harmonic transition-state theory on RPBE//rev-vdW-DF2 run on reaction MoCp(CO)2(NO)* → Mo(CO)2(NO)* + (Cp)* on Mo(110) precovered with 4.6 H per nm², 1.75 nm² cell (remark: DFT didn't follow the whole path; may be too fast, as any rise to the separated fragments isn't counted) finished: 200 °C forward rate constant, log10(k/s⁻¹) = -16.5, 300 °C forward rate constant, log10(k/s⁻¹) = -11.2, 400 °C forward rate constant, log10(k/s⁻¹) = -7.5, log10(sr) at 300 °C, with sr the reactive sticking coefficient without blocking by the layer = -1.9
transition-state theory on rev-vdW-DF2//r2SCAN+rVV10 run on amorphous HfO₂ surface with an OH density of 6.7 nm⁻², reaction [C4H4N]* + HfCl4 → Cl* + [C4H4N]HfCl3 at a full inhibitor layer of pyrrole (bound by pyrrole + OH* → C4H4N* + H2O; 3.3 per nm²), less one molecule per cell,, 1.19 nm² cell, gas at 10 Pa (remark: not checked against measurements; in the adsorbed product the ligand only bridges to the surface; one patch of a glass that a learned potential made; the separated products may be too high; with estimated vibrations) finished: Arrhenius-form activation energy for release of the gaseous product from the surface at 250 °C = 0.72 eV, log10[k_des(product) (s⁻¹)] at 250 °C = 11.5
scalar-relativistic ωB97M-V run on isolated neutral Y–Zr atom pair, lowest electronic state found, spin-unrestricted (remark: unlike r2SCAN's) finished: Nα − Nβ at R = 1.6 Å = 1, Nα − Nβ at R = 2.4 Å = 1
DFT (r2SCAN) run on regular O atom near the interface of SiO2 on the polar faces of 4H-SiC, 0.9 Å into the amorphous SiO2 from interface 1, the Si face, (0001), of 4H-SiC against SiO2, total charge +1, reaction: H in a bond of the channel → H on the interface's O (remark: one path at one site in one model; only H's modes are counted; not checked against measurements) finished: vibrational zero-point term in the forward activation barrier for ¹H = -0.105 eV, change in forward barrier height due to zero-point energy, deuterated = -0.075 eV, ΔZPE‡_rev (H) = -0.139 eV, ΔE_ZPE,rev (D) = -0.098 eV, reaction-energy shift from zero-point motion for ¹H = 0.033 eV, difference in zero-point energy between products and reactants, with deuterium = 0.023 eV
r2SCAN+rVV10 run on dried amorphous SiO2, with strained, exposed Si and 1.4 free OH per nm², O atom (in C5HF6O2; bonded to C, and to Si of the surface) of reacted hexafluoroacetylacetone (enol) (split into C5HF6O2 (on Si) and H (on O)), coverage 0.69 per nm² (remark: one small patch, and a learned potential made the glass; the surface is metastable, as it has a lower form; other products may be lower) finished: bond length d(O-C) = 1.33 Å, O–Si bond length to the surface = 1.65 Å, vertical distance above the highest heavy atom of the adsorbate-free surface = 0.0 Å
DD-PBE0 on HSE06 geometries run on diamond cubic Si (Fd-3m), Cd on Si's site, charge -1, spin 1/2, about Cs symmetry, nucleus: Si with 4 Si at 2.35 to 2.36 Å, 3.72 Å from the atom with the most spin (remark: sensitive to the k-mesh) finished: ∫(ρ↑ − ρ↓) dV over the atom's Voronoi cell = 0.030 electrons
PBEsol ΔSCF on HSE06 geometries run on a-HfO₂-coated a-In₃GaZn₂O₈, O atom (bonded to 1 Ga at 1.84 Å and 2 In at 2.12 to 2.21 Å; 5.7 Å into the amorphous In3GaZn2O8 from the interface) in a stack (remark: atoms' shifts narrowly missed their lab check; one small model of the interface) finished: O 1s BE shift (reference: mean peak position inside the amorphous In₃GaZn₂O₈ film) = 0.05 eV, O 1s BE shift due to initial-state effects, relative to the average BE inside the a-In₃GaZn₂O₈ layer = 0.09 eV, electronic relaxation contribution to the O 1s BE shift from the average over interior oxygen atoms of the amorphous In₃GaZn₂O₈ = -0.04 eV
r2SCAN+rVV10 run on fluorinated bixbyite Y₂O₃(111), F areal density 3.1 × 10¹⁴ cm⁻², reaction Y* + 3 F* + HCOOH(g) → Y vacancy + YF2(HCOO)(g) + HF(g) at a top Y atom (originally bonded to 3 O and 3 F), 1.94 nm² cell (remark: this method missed its lab check on which materials etch) finished: ΔE_rxn per atom removed (overall reaction) = 8.33 eV
r2SCAN ΔSCF on HSE06 geometries run on Al₂SiO₅/GaN(0001) interface, N atom (bonded to 4 Ga at 1.95 to 1.96 Å; 6.1 Å into the GaN from the interface at the N face (000-1) of GaN) in a stack (remark: atoms' shifts narrowly missed their lab check; one small model of the interface) finished: N 1s core-level shift with respect to the mean binding energy in the GaN interior = 0.00 eV
scalar-relativistic r2SCAN run on an isolated pair of neutral Na and In atoms, lowest electronic state found finished: energy spacing of the two most stable electronic configurations identified at an interatomic distance of 1.3 Å = 0.63 eV, energy spacing of the two most stable electronic configurations identified at an interatomic distance of 1.4 Å = 0.54 eV, energy spacing of the two most stable electronic configurations identified at an interatomic distance of 1.5 Å = 0.45 eV, energy spacing of the two most stable electronic configurations identified at an interatomic distance of 1.6 Å = 0.37 eV, energy spacing of the two most stable electronic configurations identified at an interatomic distance of 1.8 Å = 0.16 eV, energy spacing of the two most stable electronic configurations identified at an interatomic distance of 2 Å = 0.08 eV
ωB97M-V//ωB97X-D3(BJ) run on gas-phase dissociative electron attachment e⁻ + ZrCp2Me2 → ZrCpMe2 + Cp⁻ (remark: not checked against measurements) finished: thermochemical threshold Eth(0 K) = 2.57 eV
LAK on r2SCAN geometries run on amorphous InGaZnO4 of low density (5.53 g/cm³), O atom (bonded to 1 Ga and 2 Zn; 3.01 Å from the defect) at an O vacancy holding two H (charge 0; as two H on metals; the missing O was bonded to 1 Ga and 2 Zn; nearest metals Zn at 1.7 Å, Ga at 2.2 Å, Zn at 2.6 Å, Zn at 3.3 Å and Ga at 3.7 Å) (remark: such values missed their lab check; a learned potential made the glass; includes a lasting rearrangement of the glass) finished: ¹⁷O QCC (C_Q) = 4.76 MHz